DFT results

hybrid DFT (HSE06) gives rhombohedral GaVO$_{2}$(11$\bar{2}$0) surface (R$\bar{3}$m) (8.3 Å film) a work function of 3.8 eV.
r2SCAN+D3(BJ)-ATM predicts that a N substitutional on O (site 2 of 2) in a sheet of ScOI (1 in 8) (remark: doubtful) has a work function of 6.3 eV.
hybrid DFT (HSE06) gives a (001) film of BaSnBi2 (about 9 Å thick (on the ordered crystal's own axes), with Sb for the outermost Bi) a work function of 3.6 eV.
hybrid DFT (HSE06) predicts that a film with its surfaces parallel to the (110) planes of Pt$_{2}$Nb (about 10 Å thick, with Hf for the outermost Nb) has a work function of 4.4 eV.
HISS+SOC gives tetragonal Au$_{2}$MgCa(110) surface (P4/mmm) (4.8 Å film) (remark: doubtful) a work function of 3.1 eV.
DFT (r2SCAN) gives orthorhombic InTi$_{2}$Hf$_{3}$(010) surface (Cmmm) (6.6 Å film) a work function of 3.9 eV.
r2SCAN+SOC gives the (010) surface of PtAg3 (C2/m) (8.5 Å film) a work function of 4.4 eV.
BEEF-vdW predicts that monoclinic Ni$_{6}$Sc$_{2}$Si(001) surface (C2/m) (10.7 Å film) has a work function of 4.8 eV.